Computed values

When Cu2MnSiTe4 [I-42m] is calculated with r2SCAN, the shear modulus is 23 GPa and the Young's modulus is 60 GPa.

When Sn8Cd7TaSb8As8 [P1, triclinic] is calculated with r2SCAN+rVV10, the shear modulus is 19 GPa and the Young's modulus is 51 GPa.

When LaSb (lanthanum antimonide) [P4/mmm, tetragonal] is calculated with r2SCAN+rVV10, the shear modulus is 15 GPa and the Young's modulus is 41 GPa.

When K3SbO4 [P2/c] is calculated with r2SCAN, the shear modulus is 21 GPa and the Young's modulus is 57 GPa.

We ran r2SCAN+rVV10 on Zn4SeS3 [R3m, rhombohedral] and found that its shear modulus is 34 GPa and its Young's modulus is 88 GPa.

We ran r2SCAN on Ga2Cu3Pd4 [P-3m1, trigonal] and found that its shear modulus is 53 GPa and its Young's modulus is 144 GPa.

When La3Pt4Zn4 [Immm] is calculated with r2SCAN+rVV10, the shear modulus is 27 GPa and the Young's modulus is 74 GPa.

When AlGe [Pbca, orthorhombic] is calculated with r2SCAN, the shear modulus is 50 GPa and the Young's modulus is 121 GPa.

When CrK2O3 [C2/c, monoclinic] is calculated with r2SCAN, the shear modulus is 28 GPa and the Young's modulus is 73 GPa.

When ZnPd4 [R-3m, rhombohedral] is calculated with r2SCAN, the shear modulus is 58 GPa and the Young's modulus is 155 GPa.

We ran r2SCAN on ZrMnCuS4 [Imma, orthorhombic] and found that its shear modulus is 29 GPa and its Young's modulus is 78 GPa.

When Ta4TiN5 [I4/m, tetragonal] is calculated with r2SCAN, the shear modulus is 135 GPa and the Young's modulus is 357 GPa.

When Hf6BeSb2 [P-62m] is calculated with PBEsol, the shear modulus is 79 GPa and the Young's modulus is 196 GPa.

When GaNi4Fe3 [I4/mmm, tetragonal] is calculated with r2SCAN, the shear modulus is 80 GPa and the Young's modulus is 210 GPa.

We ran r2SCAN+rVV10 on Rb2Se2 [P-62m, hexagonal] and found that its shear modulus is 8 GPa and its Young's modulus is 20 GPa.

When Hf3Sb [I-4, tetragonal] is calculated with PBEsol, the shear modulus is 52 GPa and the Young's modulus is 136 GPa.

When CdCoDy [Cmcm, orthorhombic] is calculated with r2SCAN, the shear modulus is 29 GPa and the Young's modulus is 76 GPa.

When In2Ti4C [Pnnm, orthorhombic] is calculated with r2SCAN, the shear modulus is 57 GPa and the Young's modulus is 146 GPa.

We ran r2SCAN on IrMoTi2 [Fm-3m, cubic] and found that its shear modulus is 92 GPa and its Young's modulus is 242 GPa.

When Gd(OH)S [P21/m] is calculated with r2SCAN, the shear modulus is 32 GPa and the Young's modulus is 83 GPa.

We ran r2SCAN on Sn2NiLi2 [I4_1/amd, tetragonal] and found that its shear modulus is 34 GPa and its Young's modulus is 85 GPa.

We ran r2SCAN+U on Mn8HgY7Te8O48 [P1, triclinic] and found that its shear modulus is 63 GPa and its Young's modulus is 165 GPa.

When Ni2MgSb [P6_3/mmc, hexagonal] is calculated with r2SCAN, the shear modulus is 62 GPa and the Young's modulus is 156 GPa.

We ran r2SCAN on Chevrel-phase Mo3S4 and found that its shear modulus is 28 GPa and its Young's modulus is 75 GPa.

We ran r2SCAN+D4 on NbTe2 [P63/mmc] and found that its shear modulus is 20 GPa and its Young's modulus is 48 GPa.

When Ca4HfN4 [P-1] is calculated with r2SCAN, the shear modulus is 45 GPa and the Young's modulus is 115 GPa.

When CoFeTiSi [F-43m, cubic] is calculated with r2SCAN, the shear modulus is 128 GPa and the Young's modulus is 319 GPa.

When PtNi7Si8 [P-1, triclinic] is calculated with r2SCAN, the shear modulus is 88 GPa and the Young's modulus is 227 GPa.

When MnCoSb2O6 [C2/c, monoclinic] is calculated with r2SCAN+U, the shear modulus is 52 GPa and the Young's modulus is 129 GPa.

We ran r2SCAN on Al6NiLa [P4/mmm, tetragonal] and found that its shear modulus is 63 GPa and its Young's modulus is 154 GPa.

We ran r2SCAN on La3Zr5N8 [R-3m] and found that its shear modulus is 121 GPa and its Young's modulus is 302 GPa.

When PdAsSe [P2_13, cubic] is calculated with r2SCAN, the shear modulus is 40 GPa and the Young's modulus is 105 GPa.